Formula	System	Method	Remark	ΔE_diss(0 K) [eV]
I atom loss from gaseous CCl2I2 to form CCl2I	-	ωB97M-V//ωB97X-D3(BJ)	not checked against measurements	1.55
the gas-phase dissociation GeClBr3 → GeClBr2 + Br	-	CCSD(T)//ωB97X-D3(BJ)	not checked against measurements	3.13
unimolecular gas-phase decomposition of GeCl(OH) to GeCl + OH	-	PBE0-D3(BJ)//ωB97X-D3(BJ)	not checked against measurements	4.33
unimolecular gas-phase decomposition of Ti(NH2)2 to Ti(NH2) + NH2	-	PBE0-D3(BJ)//ωB97X-D3(BJ)	not checked against measurements	3.93
gas-phase dissociation Mo(cod)(CO)2 → Mo(CO)2 + cod	cod: 1,5-cyclooctadiene	B2GP-PLYP-D3(BJ)//ωB97X-D3(BJ)	not checked against measurements; a ground state's spin is unsure	3.30
Br atom loss from gaseous NiOBr to form NiO	-	B2GP-PLYP-D3(BJ)//ωB97X-D3(BJ)	not checked against measurements; spin-contaminated	3.21
the gas-phase dissociation BN → N + B	parent molecule: boron mononitride	PBE0-D3(BJ)//ωB97X-D3(BJ)	not checked against measurements	4.72
gas-phase dissociation SnH2(py) → SnH2 + pyridine	py: pyridine	PBE0-D3(BJ)//ωB97X-D3(BJ)	not checked against measurements	0.95